Nb5AuBeAl (space group Fmmm) | r2SCAN | enthalpy of formation -0.19 eV atom⁻¹